Calculated properties

crystal & space group & case & functional & remark & ²⁷Al isotropic hyperfine coupling constant [MHz] & b(²⁷Al) = (A∥ − A_iso)/2 [MHz] \\
\hline
α-alumina & R-3c, no. 167 & Ga_{Al}-C_{O} associate, charge 0, spin 1, about C1 symmetry, nucleus: Al with 5 O at 1.82 to 2.05 Å and 1 C at 2.13 Å, 2.13 Å from the atom with the most spin & HSE06 & the isotropic part lacks core polarization & 31.9 & 6.37 \\
wurtzite aluminum nitride & P6_3mc, no. 186 & point defect Os_{Al}, charge -1, spin 1, about C3v symmetry, nucleus: Al with 4 N at 1.88 to 1.90 Å, 5.42 Å from the atom with the most spin, mean of 3 alike & PBEsol on HSE06 geometries & the isotropic part lacks core polarization & 2.64 & 0.19 \\